Calculated properties

With LDA, we obtain for Tl3BiCl6 (Fm-3m) a theoretical bandgap of 0.88 eV.
With LDA, we obtain for HfO2 (Pca21) (remark: doubtful: it includes the strain energy of another functional's geometry) a relative total energy (P21/c phase taken as zero) of 17.48 meV per atom.
With vdW-DF-cx, we obtain for SnPbS2 (P4mm) a cell volume per atom of 25.1 Å³/atom.
Calculations on lanthanum tantalate (P4̄m2, #115) with PBEsol yield a direction-averaged hole mass mh (harmonic mean) of 5.438 mₑ.
Calculations on mercury telluride (P3₂21, #154) (at 2 GPa) with r2SCAN yield a theoretical smallest valence-to-conduction band gap at the same k-point of 0.853 eV. In experiments on HgTe (zincblende, F-43m) at ambient pressure, the band gap is 0.0 eV (298 K, zero-gap, direct).
With PBE, we obtain for BaPbSn₂O₆ (P4/mmm, #123) (-3% uniaxial strain along [110]) a ΔE vs. the undeformed cell of 9.181 meV per atom and an axial stress under uniaxial loading (tensile positive) of -6.694 GPa.
With PET-MAD-S 1.6 (machine-learned potential), we obtain for YPt2InP (P4/nmm) a cell volume per atom of 19.5 Å³/atom.
Calculations on Mg5S4Te (R-3m) with PBEsol (remark: doubtful: the gap is so narrow that the bands may be crossed or inverted) yield a theoretical smallest valence-to-conduction band gap at the same k-point of 0.865 eV.
With PBE, we obtain for fcc cobalt a net spin moment of 1.63 Bohr magnetons per atom. When it is measured, the saturation moment per atom is 1.7 μB (fcc, bulk phase value).
With HSE06@PBE, we obtain for wurtzite AlSb (P63mc) (-1.2% biaxial strain in the (0001) plane) a theoretical smallest valence-to-conduction band gap at the same k-point of 1.701 eV. As measured, AlSb (F-43m) has a smallest direct gap of 2.22 eV (single crystal, 300 K, p-type, electroreflectance).
With PBE, we obtain for Ni2PCl (P-4m2) (-0.8% biaxial strain in the (110) plane) a cell volume per atom of 15.9 Å³/atom.
With PET-OMat-S (machine-learned potential), we obtain for a 2D sheet of rhenium ditelluride a lowest optical-branch frequency at the BZ center (negative for an imaginary mode) of 119.4 cm^-1.